Computed values

Calculations on silver replacing silicon at the Shockley partial of 90° character in silicon (Si) (Fd$\bar{3}$m) (Burgers vector 1/6⟨112⟩, line along ⟨110⟩, glide plane (111), core structure: glide set, with the double-period reconstruction, one defect per 15.4 Å of line) with r²SCAN yield a distance from Ag to its nearest atom (at the core, charge -1) of 2.39 Å, a Löwdin charge of Ag (at the core, charge -1) of 0.74 e, a distance of its best site from the core's centre (charge -1) of 0.9 Å and an excess Voronoi volume of its best site in the clean core (charge -1) of 2.3 %.

Calculations on the reaction Cu(hfac)(cod)* → Cu(CF3C(O)CC(CF3)O)(cod)* + H* on Al-terminated θ-CuAl2(001) precovered with 21.9 Cu per nm² (1.83 nm² cell, cod: 1,5-cyclooctadiene, hfac: hexafluoroacetylacetonate) with harmonic transition-state theory on RPBE//rev-vdW-DF2 (remark: the surface itself rearranges; the layer rearranges into a lower form than its reference; an adsorbed state may be short-lived; it may split as it lands; the barrier may be far too high, as the path may not begin at the reactant's lowest pose; counts from the reactant's rearranged layer; the top may be too high, as its layer is in a higher form than the reactant's; the layer is metastable; may be too fast, as any rise to the separated fragments isn't counted; the reactant is unbound in this method, so this means little) yield a log10 of the forward rate constant in s⁻¹ (200 °C) of 0.4, a log10 of the forward rate constant in s⁻¹ (300 °C) of 2.4 and a log10 of the forward rate constant in s⁻¹ (400 °C) of 3.8.

With RPBE on rescaled rev-vdW-DF2 geometries, we obtain for interstitial N in the Cu(100) subsurface (weakest-bound of 3 N_ads per cell (5.1 nm⁻²) taken to its lowest-energy site with depth between 2.15 and 4.3 Å, the rest remaining N_ads) (remark: the same calculation in rev-vdW-DF2 missed its lab check on pure metals; reference state: metastable, as a structure with two adatoms bonded lies lower) an energy relative to N on the surface of 1.20 eV.

Calculations on pyridine adsorbed on α-cristobalite SiO2(101) with 4.9 Si-H per nm² (molecular adsorption, coverage 0.61 nm⁻²) with r2SCAN+rVV10 yield a net Bader charge on the adsorbate of 0.01 e and a vacuum level shift on adsorption of -0.28 eV.

Calculations on layered hexagonal (held flat) AlN with Be on 4.17% of the cation sites and Si on 4.17% of the cation sites (stress-free, one quasi-random Al44Be2Si2N48 cell) with r2SCAN+rVV10 yield a mean Bader charge of Al of 2.53 e, a mean Bader charge of Be of 1.75 e, a mean Bader charge of Si of 3.17 e and a mean Bader charge of N of -2.52 e.

With RPBE//rev-vdW-DF2, we obtain for the reaction Rh(CH2CHCHCH2)(Cp)* → Rh(Cp)* + CH2CHCHCH2* on Rh(111) precovered with 7.6 CO per nm² (A = 1.57 nm²) (remark: a lower path may have been missed; DFT didn't follow the whole path) an energy of the transition state relative to the gas-phase reactant of 2.25 eV.

Calculations on Al on Hf's site next to Zr on Hf's site in monoclinic HfO2 (P21/c) (charge 0, spin 1/2, about C1 symmetry, nucleus: Zr with 7 O at 2.05 to 2.42 Å, part of the defect, 4.75 Å from the atom with the most spin) with r2SCAN on HSE06 geometries (remark: a lower, rearranged state exists; the isotropic part lacks core polarization; in a test radical the isotropic part was over 25% off the all-electron value) yield an axial ⁹¹Zr hyperfine coupling b (A∥ = a + 2b) of -0.11 MHz.

Calculations on the F-decorated V_N near the interface between Al$_{2}$SiO$_{5}$ and GaN(0001) (1.5 Å deep in GaN, interface 1, Ga-face (0001) GaN/Al$_{2}$SiO$_{5}$) with r²SCAN (remark: one site in one model; a metastable level in HSE06; its depth differs with its charge; the same calculation in HSE06 missed its lab check) yield a transition level above valence band of GaN (+1/0) of 1.24 eV.

Calculations on the Sr–C complex ($\mathrm{Sr_{Zr}}$–$\mathrm{C_{O}}$) in monoclinic zirconia (charge-state-specific ground-state geometry) with r²SCAN (remark: the supercell may bias an open shell's anisotropy; not checked against measurements) yield a lowest principal value of the elastic dipole (positive if it expands the crystal) (charge -1, Fermi level at the valence band top) of 11.6 eV, a middle principal value of the elastic dipole (positive if it expands the crystal) (charge -1, Fermi level at the valence band top) of 22.4 eV and a highest principal value of the elastic dipole (positive if it expands the crystal) (charge -1, Fermi level at the valence band top) of 30.3 eV.

With LC-ωPBE-D3(BJ)/SMD//B3LYP-D4, we obtain for Si–O bond cleavage in SiF$_{3}$-OSi(OH)$_{3}$ (SiO$_{2}$ cluster model) by acetic acid in aqueous solution (3 added explicit waters, c(etchant) = 1 mol/L, along the associative path) (remark: this method missed its lab check) a Gibbs energy of the product complex relative to the separated reactants (25 °C) of 30.7 kJ/mol.

Calculations on H$_{2}$* on Si-terminated tetragonal WSi$_{2}$(112) precovered with 12.1 Si*/nm² (A = 1.24 nm²) with rev-vdW-DF2 yield a net Bader charge on the adsorbate of -0.01 e, a work function change on adsorption of -0.02 eV and a highest harmonic wavenumber of the adsorbate of 4264 cm-1.

Calculations on thermal Ni(CH2CHCH2)Cp/H$_{2}$O$_{2}$ ALD of Ni on Ni(111) (doses: 10 Pa for 2 s then 100 Pa for 10 s, with 5 s purges) with a mean-field microkinetic model on r2SCAN+rVV10//rev-vdW-DF2 (worse than guessing on published processes) (remark: this model missed its lab check; the model has no sink for the precursor's carbon, so any that stays limits growth; no growth of Ni, with solid C favoured; that may be false, as this functional puts deposition too far uphill) yield a net Ni growth per cycle (100 °C) of 0.0063 atoms/nm² and a net Ni growth per cycle (200 °C) of 0.00 atoms/nm².